Computed values

a-Si:H supercell of composition H12Si108 (hydrogen atomic fraction 10%), reaction Si-Si + H2O → Si-OH + H-Si of one molecule with one Si-Si bond, at one 2.37 Å bond picked as typical, with the attacked Si bonded to 4 Si, and the leaving Si to 4 Si at angles of 90°, 96° and 116° to the bond, with the molecule beside it, before it reacts | r2SCAN+rVV10 (remark: a learned potential made the glass) | distance between the attacked and leaving Si atoms: 2.41 Å | interatomic distance from the attacked Si center to the O of the reacting molecule: 3.00 Å | O(molecule)–H(transferred) distance: 0.98 Å | distance between the leaving Si and the transferred H: 2.42 Å
the aqueous equilibrium [TiOCl2(H2O)3] ⇌ [TiOCl2(OH)(H2O)2]⁻ + H⁺ | ωB97M-V/SMD//B3LYP-D4 with no outer waters and a literature proton hydration energy (remark: this method missed its lab check; the method's mean absolute error on like measurements is 4.1 log units; a structure keeps a stray imaginary mode) | −log Ka at 25 °C: 0.9 | ΔG° of reaction at 25 °C: 5.3 kJ mol⁻¹
Ru replacing one Si atom at a depth of 3.1 Å in Ni-terminated δ-Ni2Si(100), lattice parameters b < a < c | rev-vdW-DF2 (remark: this method missed its lab check on pure metals; the clean slab may be magnetic; a whole plane shifted sideways, so it may depend on the slab's size) | formation energy of substitutional Ru on the Si site (referenced to the elemental solids): 3.08 eV
P21/c ZrO2 with 6.25% of the cations replaced by Ba and 6.25% by W, zero stress, one Zr28Ba2W2O64 special quasirandom structure (SQS) | r²SCAN (remark: not checked against measurements) | computed band-gap energy (counting any defect levels): 3.12 eV
4H-silicon carbide in P63mc, H-Sc pair (H(i)–Sc(Si)), 4H polytype, charge 0, Cs symmetry, local vibrational mode: the highest of 4, mainly a stretch of C-H | r²SCAN | mode frequency (harmonic): 3133 cm^-1 | harmonic LVM frequency ω after D-for-H substitution at the defect: 2296 cm^-1 | harmonic wavenumber for ¹²C → ¹³C isotopic substitution at a site 1.08 Å from the H atom of the defect: 3124 cm^-1
quartz (silicon dioxide) in P3221, Au interstitial defect, global-minimum configuration found for each charge state | HSE (remark: a doubtful state; not checked against measurements) | shift of the defect formation energy on -1.5% hydrostatic volume change, q = -1, Fermi level pinned at the valence band maximum: 155 meV | shift of the defect formation energy on +1.5% hydrostatic volume change, q = -1, Fermi level pinned at the valence band maximum: -156 meV | formation enthalpy change of the defect in charge state -1 with -2% equibiaxial strain in the (001) plane, Fermi energy at the valence-band edge: 501 meV | change in defect formation energy at -1% strain under uniaxial stress along [100] for charge state -1, most favorable orientation, Fermi level at the VBM: 114 meV | change in defect formation energy at +1% strain under uniaxial stress along [100] for charge state -1, most favorable orientation, Fermi level at the VBM: -149 meV
bare Si(100), with buckled dimers (p(2×2)), Br atom (bonded to Si of the surface) of reacted TiBr4 (split into Br3Ti (on Si) and Br (on Si)), coverage 0.85 per nm² | HSE06 ΔSCF on r2SCAN+rVV10 geometries (remark: not checked against measurements; other products may be lower) | Br 3d5/2 core-level shift (CLS) from the line of Br bound to Ti in gas-phase TiBr4: -2.16 eV
Si-F bond cleavage in SiH(SiH3)2-F (cluster model of halogen-etched Si) by aqueous OH⁻, associative attack at 1 molar etchant, with 3 more water molecules included explicitly | ωB97M-V/SMD//B3LYP-D4 (remark: this method missed its lab check; the change with temperature is unreliable; rough, as its top isn't a saddle) | Gibbs energy of activation at 80 °C taken as the largest increase from the reactants or any preceding minimum: 43.5 kJ mol⁻¹ | log10 of the per-bond transition state theory rate in s⁻¹ at 80 °C in 1 M etchant: 6.4
gas-phase reaction P(CF3)Cl2 → PCl2 + CF3 | a collision-limit estimate on CCSD(T)//PBE0-D3(BJ) (remark: not checked against measurements) | log₁₀ of the upper-bound high-pressure-limit rate coefficient in s⁻¹ at 200 °C: -10.0 | log₁₀ of the upper-bound high-pressure-limit rate coefficient in s⁻¹ at 300 °C: -4.9 | log₁₀ of the upper-bound high-pressure-limit rate coefficient in s⁻¹ at 400 °C: -1.4
pristine RuAl (110) facet, P atom (bonded to 3 Cl, and to Ru of the surface) of intact adsorbed PCl3, coverage 1.00 × 10¹⁴ cm⁻² | RPBE ΔSCF on r2SCAN+rVV10 geometries (remark: its lab check passed, but had no case like this; at best metastable, as a reacted form is lower) | P 2p3/2 binding energy (referenced to the Fermi level, calibrated to one measured line): 131.46 eV
Hf0.5Zr0.5O2 (polar orthorhombic, Pca2_1) co-doped with La on 6.25% and Si on 3.12% of cation sites, with charge-compensating vacancies on 1.56% of the O sublattice, zero pressure, single Zr15Hf14La2SiO63 SQS realization, uniform (no nucleation or domain walls) switching via Pbcm with through-plane O displacement past the cations | HSE06 on r2SCAN+rVV10 geometries (remark: includes an atom's hop to another site) | computed band-gap energy (at the transition state): 5.30 eV
fluorinated (-111) facet of m-ZrO2 carrying 18.0 F per square nanometre, reaction ZrCl3* + F* → Zr vacancy + ZrFCl3(g) at a top Zr atom (originally bonded to already come out onto the surface, 6.4 Å from its site, and has 6 F), 1.33 nm² cell of a rebuilt version of the surface | ωB97M-V//r2SCAN+rVV10 (remark: not checked against measurements; the surface has many rebuilt forms, and lower ones may exist; the surface is metastable, as it has a lower form) | desorption energy (E_des) of the etch product: 2.43 eV
reaction Nb(N(CH3)2)2* + H* → Nb(N(CH3)2)* + HN(CH3)2* on Si-terminated NbSi2(10-12) | r2SCAN+rVV10//rev-vdW-DF2 (remark: this method puts whole depositions too far uphill) | reaction energy with each species adsorbed separately: 0.44 eV
amorphous InGaZnO4 of low density (5.24 g/cm³), O atom (bonded to 1 In, 1 Ga and 1 Zn; 3.79 Å from the defect) at interstitial H (charge +1; as a hydroxyl; nearest metals Ga at 2.4 Å, Zn at 2.5 Å, Ga at 2.7 Å, Ga at 3.4 Å and Zn at 3.5 Å) | LAK on r2SCAN geometries (remark: such values missed their lab check; a learned potential made the glass) | oxygen-17 quadrupolar coupling C_Q: 5.31 MHz
elementary step CH3CH* → CH2CH* + H* on the Al-terminated (110) surface of γ-TiAl | harmonic transition-state theory on RPBE//rev-vdW-DF2 | lg(k_fwd/s⁻¹) at 200 °C: 1.2 | lg(k_fwd/s⁻¹) at 300 °C: 3.2 | lg(k_fwd/s⁻¹) at 400 °C: 4.6 | log10 of the site-normalized backward rate constant in s⁻¹ at unit coverages, 300 °C: 4.0
boron substituting for aluminum at the 180-degree domain wall on (10-10) in wurtzite AlN, inversion boundary IDB* with zigzag structure, defect with q = 0, periodic wall area 185 Å² per defect, wall moved without bending | LDA on r2SCAN+rVV10 geometries (remark: not checked against measurements) | ΔE‡ of the domain-wall step through the defect, easier direction: 5.492 eV | migration barrier for the domain-wall step through the defect, harder direction: 5.539 eV | overall DW propagation barrier across the defect site (easier direction): 5.936 eV | maximum cumulative energy rise as the domain wall passes the defect, harder direction: 5.936 eV | ΔE‡ for motion of the undefected domain wall, same area of wall: 5.791 eV